Calculations on Ra$_{2}$CdO$_{3}$ (Immm, No. 71) with HSE06 yield a calculated band gap of 1.58 eV.
With HSE06, we obtain for Cs$_{2}$PdSe$_{2}$ (P2$_{1}$/m, No. 11) a calculated band gap of 1.81 eV.
With HSE06, we obtain for ZnLi2GeS4 (Pmn21) a calculated band gap of 3.42 eV. As measured, ZnLi2GeS4 (α, orthorhombic) has a band gap of 4.07 eV.
With HSE06, we obtain for Rb$_{2}$Mg$_{17}$Te$_{18}$ (P$\bar{4}$m2, No. 115) a calculated band gap of 2.65 eV.
Calculations on Nb$_{9}$O$_{21}$(PO$_{4}$) (C2, No. 5) with HSE06 yield a calculated band gap of 3.71 eV.
With HSE06, we obtain for Ag$_{2}$GeTeS$_{2}$ (Imm2, No. 44) a calculated band gap of 0.98 eV.
Calculations on LiCu3Ge2O6 (C2/m) with HSE06 yield a calculated band gap of 2.48 eV.
With HSE06, we obtain for NaSiAsTe (Pca2$_{1}$, No. 29) a calculated band gap of 2.13 eV.
With HSE06, we obtain for MoSn$_{16}$Ge$_{15}$Si$_{31}$As (P1, No. 1) a calculated band gap of 0.72 eV.
Calculations on Cd(OH)F (Pnma, No. 62) (start: r²SCAN) with GW (G0W0 from r2SCAN) yield a calculated band gap of 4.83 eV.
With DD-r2SCANH, we obtain for C$_{53}$O (F$\bar{4}$3m, No. 216) a calculated band gap of 1.52 eV.
Calculations on ThHf$_{2}$S$_{6}$ (P$\bar{3}$1m, No. 162) with G0W0 with spin-orbit coupling yield a calculated band gap of 2.97 eV.